Calculations on As substituting for O (site 2 of 2) in BaSn2O3 (space group C2/c) (1 in 18) with r²SCAN yield a net spin magnetic moment per cell of 1 μ_B and a maximum local spin moment of 0.231 μ_B.
With optB88-vdW, we obtain for W3Mo2Si10 (space group I4/mmm) (remark: doubtful: it includes the strain energy of another functional's geometry) an E_form of -0.2 eV atom⁻¹.
Calculations on a neutral missing nitrogen atom (v_N) (next to 2 Mo and 3 Ta) in Ta2MoN3 (space group Pmc21) (24-atom cell, from the pure elements) with PBEsol yield an energy of formation of 2.1 eV.
With PBEsol, we obtain for Ir2Pd2CoNi3Si4 (space group Fmm2) an E_form of -0.6 eV atom⁻¹.
With r²SCAN, we obtain for a (100) film of Fe5Rh (about 13 Å thick, with Cu for the outermost Fe) a work function φ of 4.4 eV.
With HSE06, we obtain for yttrium orthotantalate (space group I41md) a calculated band gap of 4.9 eV. Measurements on YTaO4 (phase not stated) find an optical gap of 5.1 eV (absorbance spectrum).
With HSE06, we obtain for Re substituting for Al (next to 1 N) in Al6C3N2 (space group R-3m) (1 in 24) a calculated width of the largest electronic gap close to EF of 0.230 eV and a calculated HOMO-LUMO energy gap ΔEHL of 0.000 eV.
With vdW-DF-C09, we obtain for a neutral Y-on-La antisite in La2YPt2 (space group P4/mbm) (30-atom cell) an electronic density of states near the Fermi level (within about 0.4 eV) of 0.975 states/eV per atom.